Within r²SCAN on r²SCAN+rVV10 geometries, a Ga atom (bonded to 3 C, and to O of the surface) of intact adsorbed GaMe3 on hydroxylated (001) surface of anatase TiO2 with 4.7 terminal OH groups per nm² (adsorbed at an areal density of 0.78/nm²) (remark: the real surface's full reconstruction is left out) is found to have a net Bader charge of the gallium atom in the ground state of 1.35 e, a Ga Bader charge (core-hole state, incl. hole charge) of 1.64 e and a Bader electrons gained by the adsorbate upon core-hole creation (overestimates the charge transfer) of 0.14. the reaction (Cp)* → cyclo[CCHCHCHCH]* + H* on Si-terminated PtSi(011) (axes b < a < c) precovered with 15.8 Si per nm² (surface cell area 1.58 nm²) was studied in rev-vdW-DF2 (remark: this method missed its lab check on clean surfaces' barriers; the surface itself rearranges; the layer rearranges into a higher form than its reference, and a lower one may exist; an adsorbed state may be short-lived; the search may have missed a lower arrangement of the layer), where its activation energy (Ea) relative to the adsorbed reactant state equals 1.44 eV. Sb-site-doped AlSb (F-43m) with 5.4×10²⁰ C atoms per cm³ (3.12% of that sublattice) (periodically arranged neutral impurities, cell dimensions from r2SCAN+rVV10 for the undoped crystal, no spin-orbit interaction) was studied in HSE06 on r²SCAN geometries (remark: not checked against measurements), where its number of free holes contributed by each dopant atom equals 1 and its theoretical Eg (undoped host) equals 1.739 eV. The band of the Mo-O stretch of O bonded to Mo (one mode per cell) at the reacting site after the step MoO2Cl* → MoO2* + Cl* (earlier: MoO2Cl2 dissociates at its bond to Cl) on Ir(111) (clean) (cell area 1.0 nm²) was studied in GGA-PBEsol (remark: the product may have lower forms), where its avg. bond length (stretching bonds) equals 1.697 angstrom. O at the As position in zinc-blende gallium monoarsenide (M_tot = 1 μ_B at q = 0, M_tot = 0 μ_B at q = -1) was studied in DD-r²SCAN (remark: one charge is never the lowest (negative U); one vibration describes it poorly; the carrier changes its orbital on the way; such barriers missed their lab check, and real ones can be far lower), where its classical electron-capture energy barrier from the crossing of the configuration-coordinate curves, initial charge 0 equals 0.05 eV. SiHCl3 on Si-terminated MnP-type RhSi(011) (cell axes b < a < c) pre-covered with 7.6 Cl/nm² (surface cell area 1.58 nm²) was studied in rev-vdW-DF2 (remark: this method missed its lab check on clean surfaces; it binds differently on the clean surface), where its weakening of adsorption relative to the clean surface (positive if weaker) equals 0.17 eV. one P atom on defective freestanding ML 1H-WS2 (single S vacancy in the top plane) was studied in r²SCAN+rVV10 (remark: r2SCAN+rVV10 missed the one such barrier measured; bonds of the sheet break open; new bonds form within the sheet; a lower path may be missing; the atom probably desorbs more easily than it passes), where its Eb (from above, from the landing site) equals 6.74 eV and its barrier to pass through the sheet from where it lands, from below equals 2.87 eV. Au on Si's site next to Sb on Si's site in diamond cubic Si in Fd-3m (charge -1, spin 1/2, about Cs symmetry, nucleus: Si with 4 Si at 2.32 to 2.36 Å, 3.84 Å from the atom with the most spin, mean of 2 alike) was studied in HSE (remark: the isotropic part lacks core polarization), where its smallest-magnitude principal value of the ²⁹Si hyperfine tensor equals -15.7 MHz, its intermediate-magnitude principal value of the ²⁹Si hyperfine tensor equals -15.9 MHz and its largest-magnitude principal value of the ²⁹Si hyperfine tensor equals -23.2 MHz. Within r²SCAN+rVV10, the band of the O-H stretch of hydrogen-bonded OH bonded to two Hf (one mode per cell) at the reacting site before the step O-H* + RuCp2 → O-Ru(C5H5)* + CpH on hydroxylated m-HfO2(-111) with 2.3 terminal and 2.3 bridging OH groups per nm² (cell area 1.3 nm²) (remark: such values missed their lab check in r2SCAN+rVV10) is found to have a harmonic frequency of 3128 cm⁻¹ and a harmonic wavenumber with deuterium substituted for hydrogen of 2282 cm⁻¹. Within HSE, N_i near the SiO2/Si3N4 interface (3.1 Å past interface 1 into the amorphous Si3N4, for q = +1 bound to 1 N + 2 Si, for q = -3 bound to 3 Si) (remark: one site in one model; a metastable level; this method missed its lab check) is found to have a -1/-2 trap level above the valence band edge of amorphous Si3N4 of 3.37 eV, an EC − Et (-1/-2, a-Si3N4) of 1.07 eV, a -1/-2 trap level above the valence band edge of amorphous SiO2 of 5.79 eV, an EC − Et (-1/-2, a-SiO2) of 1.68 eV, a -2/-3 trap level above the valence band edge of amorphous Si3N4 of 3.10 eV and an EC − Et (-2/-3, a-Si3N4) of 1.34 eV. Within DD-PBE0, oxygen vacancy (V_O) in amorphous gallium tin zinc oxide with Ga:Sn:Zn = 1:2:4 (averaged across sites) (remark: a learned potential made the glass; not checked against measurements; in r2SCAN it would probably ionise first at most sites; a larger cell would probably lower r2SCAN's barrier at most sites) is found to have a minimum one-hop energy barrier for vacancy migration, charge 0 of 1.54 eV. O interstitial close to the Si(001)/HfO2 interface (0.9 Å into the amorphous HfO2 from interface 2, the lower (001) face of Si against HfO2, bonded to 1 Hf + 1 Si at charge 0, bonded to 1 Hf + 1 Si at charge -2) was studied in HISS (remark: one site in one model; one charge is only metastable; the glass itself may hold the carrier; the defect moves or rebonds away from this site; the same calculation in HSE06 missed its lab check), where its 0/-2 CTL with respect to the VBM of Si equals 2.07 eV. Within ωB97M-V//ωB97X-D3(BJ), the gas-phase dissociative ionization e⁻ + TiPh(OMe)3 → TiPh(OMe)2 + OCH3⁺ (rearranged) + 2 e⁻ (remark: not checked against measurements) is found to have a thermochemical threshold at 0 K of 11.29 eV. Within transition-state theory on HSE06-D3(BJ)//r²SCAN+rVV10, the reaction O-SiH(NMe2)2* + H2O → O-Si(NMe2)2(OH)* + H2 (co-reactant's ligand exchange; following O-H* + SiH(NMe2)3 → O-SiH(NMe2)2* + HNMe2; the grafted Si is bonded to one O of the surface) on α-cristobalite SiO2(101) surface with 4.9 single silanol groups/nm² (1.63 nm² supercell) (remark: r2SCAN+rVV10 missed its lab check on barriers; a higher saddle may lie on the way) is found to have a log_10 k(300 °C) for barrier crossing by the adsorbed reactant (k in s⁻¹) of -2.4 and a log_10 k(400 °C) for barrier crossing by the adsorbed reactant (k in s⁻¹) of -0.3. the reaction Cu(hfac)(vtms)* → Cu(vtms)* + hfac* on Al-terminated θ-CuAl2(001) precovered with 1.6 hfac per nm² (1.83 nm² cell, hfac: hexafluoroacetylacetonate, vtms: vinyltrimethylsilane, SiC5H12) was studied in harmonic transition-state theory on optB88-vdW//rev-vdW-DF2 (remark: the same calculation in rev-vdW-DF2 missed its lab check on clean surfaces' barriers; the layer rearranges into a higher form than its reference, and a lower one may exist; may be too fast, as any rise to the separated fragments isn't counted), where its log₁₀ of the reaction probability per gas-surface collision at 300 °C, without blocking by the layer equals 0.0. Within r²SCAN+rVV10, a Ge dangling bond (backed by two Ge and one Si) near the interface of SiO2 on relaxed Si0.25Ge0.75(001) (0.5 Å into the Si0.25Ge0.75 from interface 2, total charge 0, reaction: Ge• + HCl → Ge-Cl + H) (remark: one path at one site in one model; the released atom ends up bonded, not free; the reactants have a lower arrangement; not checked against measurements) is found to have an energy change from the isolated neutral dangling bond and gaseous HCl to the initial state of 0.30 eV.